gas-phase reaction GeMe2(NH2)2 → GeMe2(NH2) + NH2 / ωB97M(2)//PBE0-D3(BJ) (remark: not checked against measurements) / bond dissociation energy at 298 K (as an enthalpy) 373.2 kJ mol⁻¹
gas-phase reaction GeMe → Ge + Me / ωB97M-V//PBE0-D3(BJ) / bond dissociation energy at 298 K (as an enthalpy) 251.9 kJ mol⁻¹ / ΔG_rxn at 298 K and 1 bar 220 kJ mol⁻¹ / ΔG_rxn at 500 K and 1 bar 198 kJ mol⁻¹ / ΔG_rxn at 700 K and 1 bar 175 kJ mol⁻¹
the gas-phase reaction SnF4(NH3) → SnF4 + NH3 / r2SCAN-D4//PBE0-D3(BJ) (remark: not checked against measurements) / bond dissociation energy at 298 K (as an enthalpy) 120.3 kJ mol⁻¹
gas-phase reaction Sn(iPr)4 → Sn(iPr)3 + iPr / ωB97M-V//PBE0-D3(BJ) / bond dissociation energy at 298 K (as an enthalpy) 256.6 kJ mol⁻¹ / ΔG_rxn at 298 K and 1 bar 195 kJ mol⁻¹ / ΔG_rxn at 500 K and 1 bar 152 kJ mol⁻¹ / ΔG_rxn at 700 K and 1 bar 109 kJ mol⁻¹
gas-phase reaction Mo(cod)(CO)4 → Mo(CO)4 + cod, cod: 1,5-cyclooctadiene / CCSD(T)//PBE0-D3(BJ) (remark: not checked against measurements) / bond dissociation energy at 298 K (as an enthalpy) 241.8 kJ mol⁻¹
gas-phase reaction InH3(NHMe2) → InH3 + HNMe2 / ωB97M(2)//PBE0-D3(BJ) (remark: this method missed its lab check) / bond dissociation energy at 298 K (as an enthalpy) 92.3 kJ mol⁻¹
gas-phase reaction GaHCl2 → GaCl2 + H / r2SCAN-D4//PBE0-D3(BJ) (remark: not checked against measurements) / bond dissociation energy at 298 K (as an enthalpy) 314.1 kJ mol⁻¹
the gas-phase reaction SnH2 → SnH + H / PBE0-D3(BJ) (remark: spin-orbit coupling is treated only roughly) / bond dissociation energy at 298 K (as an enthalpy) 244.2 kJ mol⁻¹ / molar reaction entropy Δ_rS_m at 298 K and 1 bar 98 J/(mol K)
gas-phase reaction In(OMe)3 → In(OMe)2 + OMe / CCSD(T)//PBE0-D3(BJ) (remark: not checked against measurements) / bond dissociation energy at 298 K (as an enthalpy) 286.1 kJ mol⁻¹
gas-phase reaction La(tBu)3 → La(tBu)2 + tBu / ωB97M(2)//PBE0-D3(BJ) (remark: not checked against measurements) / bond dissociation energy at 298 K (as an enthalpy) 229.8 kJ mol⁻¹
the gas-phase reaction RhCp(CO)(PF3) → RhCp(CO) + PF3 / PBE0-D3(BJ) (remark: not checked against measurements; a ground state's spin is unsure) / bond dissociation energy at 298 K (as an enthalpy) 238.0 kJ mol⁻¹ / molar reaction entropy Δ_rS_m at 298 K and 1 bar 176 J/(mol K)
gas-phase reaction SnH3(NEtMe) → SnH2(NEtMe) + H / PBE0-D3(BJ) / bond dissociation energy at 298 K (as an enthalpy) 280.8 kJ mol⁻¹ / molar reaction entropy Δ_rS_m at 298 K and 1 bar 114 J/(mol K)
gas-phase reaction TaCl3(NH2)2 → TaCl3(NH2) + NH2 / ωB97M-V//PBE0-D3(BJ) (remark: not checked against measurements) / bond dissociation energy at 298 K (as an enthalpy) 352.5 kJ mol⁻¹ / ΔG_rxn at 298 K and 1 bar 298 kJ mol⁻¹ / ΔG_rxn at 500 K and 1 bar 262 kJ mol⁻¹ / ΔG_rxn at 700 K and 1 bar 227 kJ mol⁻¹
the gas-phase reaction SeMe(iPr) → SeMe + iPr / ωB97M-V//PBE0-D3(BJ) / bond dissociation energy at 298 K (as an enthalpy) 244.6 kJ mol⁻¹ / ΔG_rxn at 298 K and 1 bar 192 kJ mol⁻¹ / ΔG_rxn at 500 K and 1 bar 156 kJ mol⁻¹ / ΔG_rxn at 700 K and 1 bar 121 kJ mol⁻¹
the gas-phase reaction Ca(allyl)2 → Ca(allyl) + allyl / PBE0-D3(BJ) (remark: not checked against measurements) / bond dissociation energy at 298 K (as an enthalpy) 241.0 kJ mol⁻¹ / molar reaction entropy Δ_rS_m at 298 K and 1 bar 169 J/(mol K)
gas-phase reaction BH2(vinyl) → BH2 + vinyl / CCSD(T)//PBE0-D3(BJ) (remark: not checked against measurements) / bond dissociation energy at 298 K (as an enthalpy) 485.5 kJ mol⁻¹
gas-phase reaction Re(CO)4 → Re(CO)3 + CO / ωB97M-V//PBE0-D3(BJ) (remark: not checked against measurements) / bond dissociation energy at 298 K (as an enthalpy) 196.6 kJ mol⁻¹ / ΔG_rxn at 298 K and 1 bar 149 kJ mol⁻¹ / ΔG_rxn at 500 K and 1 bar 115 kJ mol⁻¹ / ΔG_rxn at 700 K and 1 bar 82 kJ mol⁻¹
gas-phase reaction W(NtBu)2F2 → W(NtBu)2F + F / r2SCAN-D4//PBE0-D3(BJ) / bond dissociation energy at 298 K (as an enthalpy) 577.1 kJ mol⁻¹
gas-phase reaction NbOBr3 → NbOBr2 + Br / r2SCAN-D4//PBE0-D3(BJ) (remark: not checked against measurements) / bond dissociation energy at 298 K (as an enthalpy) 383.2 kJ mol⁻¹
gas-phase reaction RhBr3 → RhBr2 + Br / ωB97M(2)//PBE0-D3(BJ) (remark: not checked against measurements; a ground state's spin is unsure) / bond dissociation energy at 298 K (as an enthalpy) 194.0 kJ mol⁻¹
the gas-phase reaction PbEt2 → PbEt + Et / r2SCAN-D4//PBE0-D3(BJ) / bond dissociation energy at 298 K (as an enthalpy) 142.5 kJ mol⁻¹
gas-phase reaction Sn(allyl)2 → Sn(allyl) + allyl / CCSD(T)//PBE0-D3(BJ) (remark: not checked against measurements; the program warned about an electronic state) / bond dissociation energy at 298 K (as an enthalpy) 183.8 kJ mol⁻¹
gas-phase reaction SiCl2(OH)2 → SiCl(OH)2 + Cl / CCSD(T)//PBE0-D3(BJ) / bond dissociation energy at 298 K (as an enthalpy) 476.8 kJ mol⁻¹
gas-phase reaction GeMe(NMe2)3 → Ge(NMe2)3 + Me / ωB97M-V//PBE0-D3(BJ) / bond dissociation energy at 298 K (as an enthalpy) 321.5 kJ mol⁻¹ / ΔG_rxn at 298 K and 1 bar 273 kJ mol⁻¹ / ΔG_rxn at 500 K and 1 bar 239 kJ mol⁻¹ / ΔG_rxn at 700 K and 1 bar 206 kJ mol⁻¹
gas-phase reaction SiF2 → SiF + F / ωB97M(2)//PBE0-D3(BJ) / bond dissociation energy at 298 K (as an enthalpy) 642.7 kJ mol⁻¹
the gas-phase reaction HfEt(OMe)3 → HfEt(OMe)2 + OMe / CCSD(T)//PBE0-D3(BJ) (remark: not checked against measurements) / bond dissociation energy at 298 K (as an enthalpy) 527.3 kJ mol⁻¹
gas-phase reaction BH2(CF3) → BH(CF3) + H / CCSD(T)//PBE0-D3(BJ) (remark: not checked against measurements) / bond dissociation energy at 298 K (as an enthalpy) 447.6 kJ mol⁻¹
gas-phase reaction GaH2(OH) → GaH(OH) + H / r2SCAN-D4//PBE0-D3(BJ) (remark: not checked against measurements) / bond dissociation energy at 298 K (as an enthalpy) 318.9 kJ mol⁻¹
gas-phase reaction TiCp2(OH)2 → TiCp2(OH) + OH / PBE0-D3(BJ) (remark: not checked against measurements) / bond dissociation energy at 298 K (as an enthalpy) 310.3 kJ mol⁻¹ / molar reaction entropy Δ_rS_m at 298 K and 1 bar 175 J/(mol K)
gas-phase reaction RhCp(CO)(N2) → RhCp(N2) + CO / r2SCAN-D4//PBE0-D3(BJ) (remark: not checked against measurements) / bond dissociation energy at 298 K (as an enthalpy) 237.6 kJ mol⁻¹
gas-phase reaction TaF(OH)4 → Ta(OH)4 + F / ωB97M-V//PBE0-D3(BJ) / bond dissociation energy at 298 K (as an enthalpy) 596.4 kJ mol⁻¹ / ΔG_rxn at 298 K and 1 bar 549 kJ mol⁻¹ / ΔG_rxn at 500 K and 1 bar 516 kJ mol⁻¹ / ΔG_rxn at 700 K and 1 bar 483 kJ mol⁻¹
gas-phase reaction GeMe3(NSi2H6) → GeMe3 + NSi2H6, NSi2H6: disilylamido / PBE0-D3(BJ) (remark: not checked against measurements) / bond dissociation energy at 298 K (as an enthalpy) 394.1 kJ mol⁻¹ / molar reaction entropy Δ_rS_m at 298 K and 1 bar 195 J/(mol K)